Simulation summary

When the (010) surface of Rb2Na3Br5 [C2/m] (8.9 Å film) is calculated with DFT (LDA), the conduction band minimum below the vacuum level is 1.96 eV.
We ran DFT (r2SCAN) on the tetragonal Sc<sub>2</sub>Y<sub>2</sub>CSb<sub>2</sub>(100) surface [I4/mmm] (6.7 Å thin film) and found that its work function Φ is 3.35 eV.
We ran DFT (PBEsol) on orthorhombic FeLa<sub>3</sub>C<sub>3</sub> [Cmcm] and found that its total magnetic moment per atom is 0.06 μ_B/atom.
When a neutral vacancy on the potassium sublattice (V<sub>K</sub>) (site 1 of 2) in monoclinic NbTaK<sub>2</sub>O<sub>6</sub> [Cm] (30-site supercell, all Δμ = 0 relative to the elemental phases) is calculated with DFT (PBEsol), the defect formation energy is 4.51 eV.
We ran r2SCAN+SOC on a neutral Hf vacancy (site 3 of 3) in Hf3ZrC2N2 [R3m] (32-atom cell, from the pure elements) and found that its defect formation energy is 5.34 eV.
When the tetragonal NiCo<sub>2</sub>Ta(100) surface [I-4m2] (3.6 Å thin film) is calculated with vdW-DF-cx, the theoretical E<sub>g</sub> is 0.00 eV.
When the rhombohedral Ni<sub>2</sub>RhBa<sub>2</sub>(10-10) surface [R-3m] (3.7 Å thin film) is calculated with DFT (r2SCAN), the theoretical E<sub>g</sub> is 0.00 eV.
We ran hybrid DFT (HSE06) on monoclinic Ni<sub>3</sub>Pt<sub>2</sub>Co [Cm] and found that its density of states N(E) averaged over approximately E<sub>F</sub> ± 0.2 eV is 0.223 states/eV per atom, its DOS spin polarization near E<sub>F</sub> is -1.51 % and its maximum local spin moment is 2.218 μB.
We ran BEEF-vdW on a neutral vacancy on the germanium sublattice (V<sub>Ge</sub>) (4-fold site) in tetragonal Zn<sub>4</sub>AgCa<sub>2</sub>Ge<sub>3</sub> [P-4m2] (supercell of 30 atoms) (remark: doubtful: the cell's symmetry or starting geometry may have kept it from a lower structure) and found that its density of states N(E) averaged over approximately E<sub>F</sub> ± 0.4 eV is 0.352 states/eV per atom.
When Ti substituting for Zr (site 1 of 3) in Zr5Ga2C3 [C2/m] (1 in 15) is calculated with SG4, the density of states N(E) averaged over approximately E<sub>F</sub> ± 0.4 eV is 0.341 states/eV per atom.
We ran DFT (r2SCAN) on a (100)-oriented slab of AuTi (around 14 angstroms thick, outermost gold swapped out for platinum) (remark: doubtful) and found that its total magnetic moment per atom is 0.53 μ_B/atom.
When triclinic In<sub>2</sub>Na<sub>2</sub>AsP [P-1] is calculated with DFT (PBEsol) (remark: doubtful), the static ε<sub>r</sub> is 19.1.
We ran HISS on FeCo8 [C2/m] and found that its theoretical E<sub>g</sub> is 0.00 eV.
We ran DFT (r2SCAN) on a (110)-oriented slab of Zn<sub>2</sub>HfSc (around 9 angstroms thick, outermost hafnium swapped out for silver) and found that its work function Φ is 3.76 eV.
When Cd on the Zn site (CdZn) in Cs$_2$ZnSi [No. 63] (substituted fraction x = 1/8) is calculated with DFT (PBEsol), the theoretical widest gap in the density of states around E<sub>F</sub> is 0.434 eV and the theoretical HOMO-LUMO gap is 0.434 eV.
When the (11-20) surface of Y3Sb2Te [P-3m1] (8.6 Å film) is calculated with BLYP (remark: doubtful), the work function Φ is 2.95 eV.
We ran DFT (r2SCAN) on a neutral vacancy on the tin sublattice (V<sub>Sn</sub>) in rhombohedral ZnSnGe<sub>2</sub>O<sub>6</sub> [R3] (supercell of 40 atoms) and found that its average displacement of first-nearest-neighbor atoms away from the defect site is -0.212 angstrom and its maximum displacement of a host atom from its unrelaxed position is 0.990 angstrom.
When a neutral W vacancy in WCo3Ni4 [I4/mmm] (32-atom cell) is calculated with DFT (r2SCAN), the density of states N(E) averaged over approximately E<sub>F</sub> ± 0.4 eV is 0.829 states/eV per atom, the DOS spin polarization near E<sub>F</sub> is -46.74 %, the total spin magnetic moment of the cell is 28.35 μB and the maximum local spin moment is 2.086 μB.
We ran r2SCAN+D3(BJ) on a niobium-for-hafnium substitution (Nb<sub>Hf</sub>) (site 3 of 4) in monoclinic ordered HfS<sub>0.25</sub>Se<sub>1.75</sub> [Pm] (1 out of 8) (remark: doubtful) and found that its total spin magnetic moment of the cell is 1 μB and its maximum local spin moment is 0.645 μB.
We ran hybrid DFT (HSE06) on the orthorhombic MgHN(110) surface [Ama2] (3.5 Å thin film) and found that its z<sub>max</sub> − z<sub>min</sub> of the slab's atomic positions is 3.800 angstrom and its closest atom–atom distance is 1.023 angstrom.
We ran DFT (r2SCAN) on a neutral lanthanum antisite on the scandium site (La<sub>Sc</sub>) in monoclinic ZrScLa<sub>2</sub>As<sub>4</sub> [P2/m] (32-site supercell, all Δμ = 0 relative to the elemental phases) and found that its defect formation energy is 0.06 eV.
We ran hybrid DFT (HSE06) on trigonal AgPt<sub>2</sub> [P3] and found that its density of states N(E) averaged over approximately E<sub>F</sub> ± 0.4 eV is 0.559 states/eV per atom.
When the (11-20) surface of SnGe3 [R3m] (6.3 Å film, hydrogen-capped) is calculated with DFT (PBEsol), the valence band maximum below the vacuum level is 4.60 eV.
When CaAuZn3 [Cmcm] is calculated with vdW-DF3-opt2, the density of states N(E) averaged over approximately E<sub>F</sub> ± 0.2 eV is 0.433 states/eV per atom.